Computed values

Calculations on an O atom (bonded to 1 Ga and 2 Zn; 3.47 Å from the defect) at interstitial H (charge +1; as a hydroxyl; nearest metals In at 2.5 Å, Zn at 2.6 Å, Zn at 2.8 Å, Ga at 2.9 Å and Zn at 3.2 Å) in underdense amorphous InGaZnO₄ of density 5.53 g/cm³ with LAK on r2SCAN geometries (remark: such values missed their lab check; a learned potential made the glass) yield a ¹⁷O quadrupole coupling constant (C_Q) of 4.26 MHz. Calculations on an O atom (bonded to 3 Ga; 3.40 Å from the defect) at an O vacancy holding one H (charge +1; as H on metal; the missing O was bonded to 3 Ga; nearest metals Ga at 1.9 Å, Ga at 2.2 Å, Ga at 2.3 Å, Ga at 3.3 Å and Ga at 3.7 Å) in a-Ga₂O₃ with HSE06 on r2SCAN geometries (remark: such values missed their lab check; a learned potential made the glass) yield a ¹⁷O quadrupole coupling constant (C_Q) of 4.97 MHz.